Within r2SCAN, an In atom (bonded to 5 O; 3.10 Å from the defect) at interstitial H (charge -1; as H on metal; nearest metals In at 1.7 Å, In at 2.1 Å, In at 3.1 Å, In at 3.5 Å and Ga at 4.0 Å) in non-crystalline In–Ga–Zn oxide with [In]:[Ga]:[Zn] = 3:1:1 (remark: not checked against measurements; a learned potential made the glass; usually not the lowest form at this charge; includes a lasting rearrangement of the glass; without the cell's charged background, about 0.2 eV higher per unit of positive charge; with the core hole its sign may differ) is found to have an initial-state In 1s binding-energy shift (relative to its element's mean in the defect-free film) of 0.08 eV and an initial-state In 1s binding-energy shift (relative to the same atom without the defect) of 0.07 eV.
An In atom (bonded to 6 O; 3.70 Å from the defect) at interstitial H (charge -1; as H on metal; nearest metals In at 1.8 Å, Zn at 2.0 Å, Ga at 2.9 Å, Ga at 3.0 Å and Ga at 3.2 Å) in amorphous InGaZnO4 (a-InGaZnO4) was studied in r2SCAN (remark: not checked against measurements; a learned potential made the glass; usually not the lowest form at this charge; includes a lasting rearrangement of the glass; without the cell's charged background, about 0.2 eV higher per unit of positive charge; with the core hole its sign may differ), where its initial-state In 1s binding-energy shift (relative to its element's mean in the defect-free film) equals -0.27 eV and its initial-state In 1s binding-energy shift (relative to the same atom without the defect) equals -0.06 eV.
Within r2SCAN, an In atom (neighbours O at 2.05, 2.21, 2.24 and 2.30 Å; H at 1.72 Å; nearest metal Zn at 3.02 Å; 1.72 Å from the defect) at an O vacancy holding two H (charge 0; as two H on metals; the missing O was bonded to 1 In, 1 Ga and 2 Zn; nearest metals Ga at 1.8 Å, Zn at 1.8 Å, Zn at 2.5 Å, In at 2.9 Å and Zn at 3.5 Å) in non-crystalline In–Ga–Zn oxide with [In]:[Ga]:[Zn] = 1:3:6 (remark: not checked against measurements; a learned potential made the glass; includes a lasting rearrangement of the glass; with the core hole its sign may differ) is found to have an initial-state In 1s binding-energy shift (relative to its element's mean in the defect-free film) of 0.36 eV and an initial-state In 1s binding-energy shift (relative to the same atom without the defect) of 0.08 eV.
An In atom (bonded to 5 O; 3.60 Å from the defect) at interstitial H (charge +1; as a hydroxyl; nearest metals Zn at 2.4 Å, In at 2.8 Å, Zn at 2.8 Å, Zn at 2.8 Å and In at 2.9 Å) in amorphous indium zinc oxide with an atomic In:Zn ratio of 1:5 was studied in r2SCAN (remark: not checked against measurements; a learned potential made the glass; includes a lasting rearrangement of the glass; without the cell's charged background, about 0.2 eV higher per unit of positive charge; with the core hole its sign may differ), where its initial-state In 1s binding-energy shift (relative to its element's mean in the defect-free film) equals -0.09 eV and its initial-state In 1s binding-energy shift (relative to the same atom without the defect) equals 0.07 eV.
Within r2SCAN, an In atom (bonded to 6 O; to 5 O without the defect; 2.94 Å from the defect) at an O vacancy holding two H (charge +2; as one H on metal and a hydroxyl; the missing O was bonded to 3 In; nearest metals In at 2.0 Å, In at 2.3 Å, In at 2.6 Å, In at 2.9 Å and In at 3.3 Å) in amorphous In-Ga-Zn oxide (In:Ga:Zn = 5:1:6) (remark: not checked against measurements; a learned potential made the glass; without the cell's charged background, about 0.2 eV higher per unit of positive charge; with the core hole its sign may differ) is found to have an initial-state In 1s binding-energy shift (relative to its element's mean in the defect-free film) of 0.32 eV and an initial-state In 1s binding-energy shift (relative to the same atom without the defect) of 0.12 eV.
Within r2SCAN, an In atom (bonded to 6 O; 3.68 Å from the defect) at interstitial H (charge -1; as a hydroxyl; nearest metals Ga at 2.4 Å, Ga at 2.4 Å, Ga at 2.5 Å, In at 2.7 Å and In at 2.9 Å) in amorphous In-Ga-Zn oxide (In:Ga:Zn = 1:4:1) (remark: not checked against measurements; a learned potential made the glass; metals trap two of the electrons, and in HSE06 such forms are almost never as stable as charge +1; includes a lasting rearrangement of the glass; without the cell's charged background, about 0.2 eV higher per unit of positive charge; with the core hole its sign may differ) is found to have an initial-state In 1s binding-energy shift (relative to its element's mean in the defect-free film) of -0.62 eV and an initial-state In 1s binding-energy shift (relative to the same atom without the defect) of -0.31 eV.
An In atom (bonded to 5 O; 2.87 Å from the defect) at an O vacancy holding two H (charge 0; as two H on metals; the missing O was bonded to 1 In, 1 Ga and 1 Zn; nearest metals Zn at 1.5 Å, Ga at 2.0 Å, In at 2.2 Å, Ga at 2.8 Å and Zn at 3.7 Å) in non-crystalline In–Ga–Zn oxide with [In]:[Ga]:[Zn] = 2:1:1 was studied in r2SCAN (remark: not checked against measurements; a learned potential made the glass; with the core hole its sign may differ), where its initial-state In 1s binding-energy shift (relative to its element's mean in the defect-free film) equals -0.04 eV and its initial-state In 1s binding-energy shift (relative to the same atom without the defect) equals -0.21 eV.
An In atom (with a share of the trapped electrons; neighbours O at 2.16, 2.17, 2.21 and 2.25 Å; nearest metal Zn at 2.62 Å; 2.85 Å from the defect) at interstitial H (charge -1; as a hydroxyl; nearest metals Zn at 2.4 Å, Zn at 2.4 Å, Zn at 2.6 Å, In at 2.9 Å and In at 3.0 Å) in non-crystalline In–Ga–Zn oxide with [In]:[Ga]:[Zn] = 2:1:2 was studied in r2SCAN (remark: not checked against measurements; a learned potential made the glass; it may ionize in a larger cell; metals trap two of the electrons, and in HSE06 such forms are almost never as stable as charge +1; includes a lasting rearrangement of the glass; without the cell's charged background, about 0.2 eV higher per unit of positive charge; with the core hole its sign may differ), where its initial-state In 1s binding-energy shift (relative to its element's mean in the defect-free film) equals -0.06 eV and its initial-state In 1s binding-energy shift (relative to the same atom without the defect) equals -0.22 eV.
An In atom (with a share of the trapped electrons; neighbours O at 2.07, 2.21, 2.31 and 2.37 Å; nearest metal In at 2.75 Å; 5.71 Å from the defect) at interstitial H (charge -1; as a hydroxyl; nearest metals In at 2.6 Å, In at 2.7 Å, In at 3.0 Å, Zn at 3.0 Å and In at 3.2 Å) in non-crystalline In–Ga–Zn oxide with [In]:[Ga]:[Zn] = 4:2:3 was studied in r2SCAN (remark: not checked against measurements; a learned potential made the glass; metals trap two of the electrons, and in HSE06 such forms are almost never as stable as charge +1; without the cell's charged background, about 0.2 eV higher per unit of positive charge; with the core hole its sign may differ), where its initial-state In 1s binding-energy shift (relative to its element's mean in the defect-free film) equals 0.35 eV and its initial-state In 1s binding-energy shift (relative to the same atom without the defect) equals 0.09 eV.
Within r2SCAN, an In atom (bonded to 6 O; 2.59 Å from the defect) at interstitial H (charge +1; as a hydroxyl; nearest metals Zn at 2.3 Å, In at 2.6 Å, In at 2.7 Å, In at 2.7 Å and Zn at 3.0 Å) in non-crystalline In–Ga–Zn oxide with [In]:[Ga]:[Zn] = 5:1:3 (remark: not checked against measurements; a learned potential made the glass; without the cell's charged background, about 0.2 eV higher per unit of positive charge; with the core hole its sign may differ) is found to have an initial-state In 1s binding-energy shift (relative to its element's mean in the defect-free film) of 0.39 eV and an initial-state In 1s binding-energy shift (relative to the same atom without the defect) of 0.29 eV.
Within r2SCAN, an In atom (bonded to 6 O; 3.55 Å from the defect) at an O vacancy (charge 0; the missing O was bonded to 2 In and 1 Ga; nearest metals In at 1.5 Å, In at 1.8 Å, Ga at 1.9 Å, Ga at 3.5 Å and In at 3.6 Å) in amorphous In-Ga oxide (In:Ga = 2:1) (remark: not checked against measurements; a learned potential made the glass; with the core hole its sign may differ) is found to have an initial-state In 1s binding-energy shift (relative to its element's mean in the defect-free film) of -0.40 eV and an initial-state In 1s binding-energy shift (relative to the same atom without the defect) of -0.11 eV.
An In atom (bonded to 5 O; 3.99 Å from the defect) (the higher in shift of 2 such) at an O vacancy (charge 0; the missing O was bonded to 4 In; nearest metals In at 2.0 Å, In at 2.0 Å, In at 2.4 Å, In at 2.7 Å and In at 4.0 Å) in amorphous In2O3 (a-In2O3) was studied in r2SCAN (remark: not checked against measurements; a learned potential made the glass; it may ionize in a larger cell; with the core hole its sign may differ), where its initial-state In 1s binding-energy shift (relative to its element's mean in the defect-free film) equals 0.28 eV and its initial-state In 1s binding-energy shift (relative to the same atom without the defect) equals 0.04 eV.
An In atom (bonded to 5 O; to 6 O without the defect; 2.45 Å from the defect) at an O vacancy (charge +2; the missing O was bonded to 1 In, 1 Ga and 2 Zn; nearest metals Zn at 2.4 Å, In at 2.5 Å, Zn at 2.7 Å, Zn at 2.9 Å and Ga at 3.0 Å) in non-crystalline In–Ga–Zn oxide with [In]:[Ga]:[Zn] = 1:1:2 was studied in r2SCAN (remark: not checked against measurements; a learned potential made the glass; includes a lasting rearrangement of the glass; without the cell's charged background, about 0.2 eV higher per unit of positive charge; with the core hole its sign may differ), where its initial-state In 1s binding-energy shift (relative to its element's mean in the defect-free film) equals -0.05 eV and its initial-state In 1s binding-energy shift (relative to the same atom without the defect) equals 0.33 eV.
Within r2SCAN, an In atom (bonded to 6 O; 3.76 Å from the defect) at interstitial H (charge -1; as H on metal; nearest metals In at 1.8 Å, In at 2.0 Å, Ga at 2.8 Å, In at 3.0 Å and Ga at 3.1 Å) in amorphous indium gallium oxide with an atomic In:Ga ratio of 3:1 (remark: not checked against measurements; a learned potential made the glass; usually not the lowest form at this charge; without the cell's charged background, about 0.2 eV higher per unit of positive charge; with the core hole its sign may differ) is found to have an initial-state In 1s binding-energy shift (relative to its element's mean in the defect-free film) of -0.12 eV and an initial-state In 1s binding-energy shift (relative to the same atom without the defect) of -0.21 eV.
Within r2SCAN, an In atom (bonded to 5 O; to 6 O without the defect; 2.37 Å from the defect) at an O vacancy (charge 0; the missing O was bonded to 3 In and 1 Zn; nearest metals Zn at 1.5 Å, In at 2.0 Å, In at 2.4 Å, In at 2.7 Å and In at 3.4 Å) in non-crystalline In–Ga–Zn oxide with [In]:[Ga]:[Zn] = 3:1:2 (remark: not checked against measurements; a learned potential made the glass; includes a lasting rearrangement of the glass; with the core hole its sign may differ) is found to have an initial-state In 1s binding-energy shift (relative to its element's mean in the defect-free film) of 0.30 eV and an initial-state In 1s binding-energy shift (relative to the same atom without the defect) of 0.56 eV.
An In atom (neighbours O at 2.11, 2.16, 2.17, 2.17 and 2.23 Å; H at 2.00 Å; nearest metal In at 3.19 Å; 2.0 Å from the defect) at an O vacancy holding two H (charge 0; as two H on metals; the missing O was bonded to 4 In; nearest metals In at 2.1 Å, In at 2.2 Å, In at 2.3 Å, In at 2.3 Å and In at 3.4 Å) in non-crystalline In–Ga–Zn oxide with [In]:[Ga]:[Zn] = 10:1:1 was studied in r2SCAN (remark: not checked against measurements; a learned potential made the glass; with the core hole its sign may differ), where its initial-state In 1s binding-energy shift (relative to its element's mean in the defect-free film) equals 0.10 eV and its initial-state In 1s binding-energy shift (relative to the same atom without the defect) equals 0.23 eV.
An In atom (bonded to 6 O; 3.31 Å from the defect) at an O vacancy (charge +2; the missing O was bonded to 4 In; nearest metals In at 2.4 Å, In at 2.4 Å, In at 2.5 Å, In at 2.7 Å and Zn at 3.0 Å) in amorphous indium zinc oxide with an atomic In:Zn ratio of 1:2 was studied in r2SCAN (remark: not checked against measurements; a learned potential made the glass; the structure isn't a minimum in HSE06; without the cell's charged background, about 0.2 eV higher per unit of positive charge; with the core hole its sign may differ), where its initial-state In 1s binding-energy shift (relative to its element's mean in the defect-free film) equals -0.05 eV and its initial-state In 1s binding-energy shift (relative to the same atom without the defect) equals -0.08 eV.
Within r2SCAN, an In atom (bonded to 6 O; 3.86 Å from the defect) at interstitial H (charge -1; as H on metal; nearest metals Ga at 1.5 Å, Ga at 2.2 Å, Ga at 2.8 Å, Ga at 3.1 Å and Ga at 3.7 Å) in amorphous indium gallium oxide with an atomic In:Ga ratio of 1:2 (remark: not checked against measurements; a learned potential made the glass; usually not the lowest form at this charge; includes a lasting rearrangement of the glass; without the cell's charged background, about 0.2 eV higher per unit of positive charge; with the core hole its sign may differ) is found to have an initial-state In 1s binding-energy shift (relative to its element's mean in the defect-free film) of -0.76 eV and an initial-state In 1s binding-energy shift (relative to the same atom without the defect) of -0.19 eV.
Within r2SCAN, an In atom (with a share of the trapped electrons; neighbours O at 2.04, 2.42 and 2.43 Å; H at 2.35 Å; nearest metal In at 2.82 Å; 2.22 Å from the defect) at an O vacancy holding one H (charge -1; as H on metal; the missing O was bonded to 1 In and 3 Zn; nearest metals Zn at 1.8 Å, Zn at 2.1 Å, In at 2.2 Å, Zn at 2.4 Å and Zn at 3.3 Å) in amorphous In-Zn oxide (In:Zn = 1:1) (remark: not checked against measurements; a learned potential made the glass; it may ionize in a larger cell; metals trap two of the electrons, and in HSE06 such forms are almost never as stable as charge +1; without the cell's charged background, about 0.2 eV higher per unit of positive charge; with the core hole its sign may differ) is found to have an initial-state In 1s binding-energy shift (relative to its element's mean in the defect-free film) of 0.64 eV and an initial-state In 1s binding-energy shift (relative to the same atom without the defect) of 0.49 eV.